Calculated properties

## BaSrZn [#107]
DFT-r2SCAN results
volume: 41 Å³/atom

## Sc2Pd3Cu3 [#47]
DFT-r2SCAN results
interband ε2 (0.5 eV): 51
interband ε2 (0.75 eV): 21
interband ε2 (1 eV): 26
interband ε2 (1.25 eV): 30
interband ε2 (1.5 eV): 25
interband ε2 (2 eV): 23

## TaPdPtCu [#119]
DFT-r2SCAN results
shear modulus: 82.7 GPa
Young's modulus: 222 GPa
Poisson ratio: 0.35
density: 15.5 g/cm³
hydrostatic bulk modulus: 239 GPa
universal anisotropy index: 1.6

## Ti4GaSbN2 [#187]
DFT-r2SCAN results
states at the Fermi level: 0.79 per eV per atom

## Sr5Sb3O [#140]
r2SCAN+rVV10 results
gap slope with pressure: -13.2 meV/GPa
calculated gap slope with log volume: 0.50 eV
calculated least direct gap slope with log volume: 0.24 eV
log moment slope with log volume: 0.34
hydrostatic bulk modulus: 37.7 GPa

## Ge3Se4 [#12]
DFT-r2SCAN results
permittivity at 633 nm (ε1): 13
permittivity at 633 nm (ε2): 11

## Ba2V2F11 [#145]
r2SCAN+U results
electrons per atom (filled shells, Ba 5p): 5.9
band centre from the valence band top (filled shells, Ba 5p): -10.99 eV
electrons per atom (filled shells, V 3d): 2.8
band centre from the valence band top (filled shells, V 3d): -3.69 eV
electrons per atom (filled shells, F 2p): 5.6
band centre from the valence band top (filled shells, F 2p): -4.54 eV

## Sc5AsSe5 [#12]
DFT-r2SCAN results
resistivity times mean free path along worst axis: 29.9 ×10⁻¹⁶ Ω m²

## Rb2LiRh3F12 [R-3m]
DFT-r2SCAN results
volume: 15 Å³/atom

## Ag3Mn(IO3)6 [#2]
DFT-r2SCAN results
field gradient Vzz (Mn): -3.10 ×10²¹ V/m²
field gradient's asymmetry (Mn): 0.43
quadrupole coupling size (Mn): 24.7 MHz
highest NQR line (Mn): 7.18 MHz

## NbV2Rh [#40]
DFT-r2SCAN results
interband ε2 (0.5 eV): 108
interband ε2 (0.75 eV): 87
interband ε2 (1 eV): 60
interband ε2 (1.25 eV): 56
interband ε2 (1.5 eV): 59
interband ε2 (2 eV): 41

## MgCrIr4Ga2 [P4/mmm]
DFT-r2SCAN results
plasma frequency: 2.28 eV
rms Fermi velocity: 3.65 ×10⁵ m/s
resistivity times mean free path: 51.3 ×10⁻¹⁶ Ω m²
lowest plasma frequency: 1.23 eV
highest plasma frequency: 2.66 eV
resistivity times mean free path along best axis: 39.7 ×10⁻¹⁶ Ω m²